crystal, case, method, remark, result
the reaction CH3CH2I* → C2H5* + I* on Rh(111) precovered with 1.9 (EtCp) per nm², 1.57 nm² cell, harmonic transition-state theory on RPBE//rev-vdW-DF2, -, "base-10 logarithm of the forward reaction rate constant in s⁻¹ at 200 °C 9.7; base-10 logarithm of the forward reaction rate constant in s⁻¹ at 300 °C 10.4; base-10 logarithm of the forward reaction rate constant in s⁻¹ at 400 °C 10.8; log10 of the reverse rate constant in s⁻¹ at 300 °C, per site at unit coverages -0.1"
reaction MoCp(CO)2(NO)* → Mo(CO)2(NO)* + (Cp)* on Mo(321) precovered with 10.8 H per nm², 1.67 nm² surface supercell, harmonic transition-state theory on optB88-vdW//rev-vdW-DF2, "the same calculation in rev-vdW-DF2 missed its lab check on clean surfaces' barriers; an adsorbed state may be short-lived; the barrier may be far too high, as the path may not begin at the reactant's lowest pose; only an estimate, as no saddle converged; may be too fast, as any rise to the separated fragments isn't counted", base-10 logarithm of the forward reaction rate constant in s⁻¹ at 200 °C -15.5; base-10 logarithm of the forward reaction rate constant in s⁻¹ at 300 °C -10.4; base-10 logarithm of the forward reaction rate constant in s⁻¹ at 400 °C -6.9
"H2(ad) → 2 H(ad) on the dmbd-precovered Ru(10-15) surface, 1.8 dmbd per nm²", "1.69 nm² cell, dmbd: 2,3-dimethylbutadiene", harmonic transition-state theory on r2SCAN+rVV10//rev-vdW-DF2, the same calculation in rev-vdW-DF2 missed its lab check on clean surfaces' barriers; an adsorbed state may be short-lived; it may split as it lands; no saddle was found on the path, base-10 logarithm of the forward reaction rate constant in s⁻¹ at 200 °C 13.0; base-10 logarithm of the forward reaction rate constant in s⁻¹ at 300 °C 13.1; base-10 logarithm of the forward reaction rate constant in s⁻¹ at 400 °C 13.1
CCHCCC* → CCHCC* + C* on Al/Ru-terminated RuAl(110), -, harmonic transition-state theory on r2SCAN+rVV10//rev-vdW-DF2, the same calculation in rev-vdW-DF2 missed its lab check on barriers; the slab's lower magnetic state isn't used, "base-10 logarithm of the forward reaction rate constant in s⁻¹ at 200 °C 2.3; base-10 logarithm of the forward reaction rate constant in s⁻¹ at 300 °C 4.1; base-10 logarithm of the forward reaction rate constant in s⁻¹ at 400 °C 5.5; log10 of the reverse rate constant in s⁻¹ at 300 °C, per site at unit coverages -1.3"
the reaction Mo(C6H6)2* → Mo(cyclo[CCHCHCHCHCH])(C6H6)* + H* on Si-terminated tetragonal MoSi2(112) precovered with 4.8 I per nm², 1.65 nm² cell, harmonic transition-state theory on r2SCAN+rVV10//rev-vdW-DF2, "the same calculation in rev-vdW-DF2 missed its lab check on clean surfaces' barriers; includes a transfer of charge that depends on the cell, and is probably overstated; the surface itself rearranges; the layer rearranges into a higher form than its reference, and a lower one may exist; only an estimate, as no saddle converged; may be too fast, as any rise to the separated fragments isn't counted", base-10 logarithm of the forward reaction rate constant in s⁻¹ at 200 °C -0.1; base-10 logarithm of the forward reaction rate constant in s⁻¹ at 300 °C 2.0; base-10 logarithm of the forward reaction rate constant in s⁻¹ at 400 °C 3.4
reaction Ir(C2H4)2(acac)* → Ir(C2H4)2* + acac* on Ir(111) precovered with 7.4 Si per nm², "1.61 nm² cell, acac: acetylacetonate", harmonic transition-state theory on optB88-vdW//rev-vdW-DF2, "the same calculation in rev-vdW-DF2 missed its lab check on clean surfaces' barriers; may be too fast, as any rise to the separated fragments isn't counted", base-10 logarithm of the forward reaction rate constant in s⁻¹ at 200 °C 9.2; base-10 logarithm of the forward reaction rate constant in s⁻¹ at 300 °C 9.8; base-10 logarithm of the forward reaction rate constant in s⁻¹ at 400 °C 10.2; log10 of the reactive sticking probability at 300 °C 0.0
reaction HMe-amd* → Me-amd* + H* on Ni/Si-terminated NiSi(010) (axes b < a < c), "HMe-amd: N,N'-dimethylacetamidine, Me-amd: N,N'-dimethylacetamidinate", harmonic transition-state theory on RPBE//rev-vdW-DF2, -, "base-10 logarithm of the forward reaction rate constant in s⁻¹ at 200 °C 6.7; base-10 logarithm of the forward reaction rate constant in s⁻¹ at 300 °C 7.9; base-10 logarithm of the forward reaction rate constant in s⁻¹ at 400 °C 8.8; log10 of the reverse rate constant in s⁻¹ at 300 °C, per site at unit coverages 0.6; log10 of the reactive sticking probability at 300 °C -6.0"
the reaction Hf(N(CH3)2)3Cp(NH)* → Hf(HN(CH3)2)(N(CH3)2)2CpN* on Hf/N-terminated HfN(100), -, harmonic transition-state theory on RPBE//rev-vdW-DF2, -, base-10 logarithm of the forward reaction rate constant in s⁻¹ at 200 °C -5.4; base-10 logarithm of the forward reaction rate constant in s⁻¹ at 300 °C -1.9; base-10 logarithm of the forward reaction rate constant in s⁻¹ at 400 °C 0.5; base-10 logarithm of the reverse reaction rate constant in s⁻¹ at 300 °C 1.6
reaction Al(N(CH3)2)(acac)* → Al(acac)* + N(CH3)2* on Al/Cu-terminated η2-CuAl(001) (axes b < c < a), acac: acetylacetonate, harmonic transition-state theory on r2SCAN+rVV10//rev-vdW-DF2, the same calculation in rev-vdW-DF2 missed its lab check on barriers; the saddle has no imaginary mode on a rigid slab, "base-10 logarithm of the forward reaction rate constant in s⁻¹ at 200 °C -1.6; base-10 logarithm of the forward reaction rate constant in s⁻¹ at 300 °C 1.1; base-10 logarithm of the forward reaction rate constant in s⁻¹ at 400 °C 2.9; log10 of the reverse rate constant in s⁻¹ at 300 °C, per site at unit coverages 8.1"
the reaction RuCl2(CO)3* → RuCl(CO)3* + Cl* on Ru/Si-terminated CsCl-type RuSi(110) precovered with 5.1 Cl per nm², 0.97 nm² cell, harmonic transition-state theory on RPBE//rev-vdW-DF2, "the surface itself rearranges; an adsorbed state may be short-lived; the layer rearranges into a higher form than its reference, and a lower one may exist; may be too fast, as any rise to the separated fragments isn't counted; the reactant is unbound in this method, so this means little", base-10 logarithm of the forward reaction rate constant in s⁻¹ at 200 °C 12.6; base-10 logarithm of the forward reaction rate constant in s⁻¹ at 300 °C 12.7; base-10 logarithm of the forward reaction rate constant in s⁻¹ at 400 °C 12.8
"surface reaction CH2CHN(CH2)CH2_ads → CH2CHNCH2_ads + CH2_ads on Ni2Al3(10-11), Al termination", -, harmonic transition-state theory on rev-vdW-DF2, this method missed its lab check on barriers, "base-10 logarithm of the forward reaction rate constant in s⁻¹ at 200 °C -2.3; base-10 logarithm of the forward reaction rate constant in s⁻¹ at 300 °C 0.6; base-10 logarithm of the forward reaction rate constant in s⁻¹ at 400 °C 2.6; log10 of the reverse rate constant in s⁻¹ at 300 °C, per site at unit coverages -8.8"